DFT results

PBE+D3(BJ) predicts that F3 Ni1 P3 Ta2 in No. 8 has a mean bond length between the Ni site and its 2 nearest neighbours of 2.227 angstrom.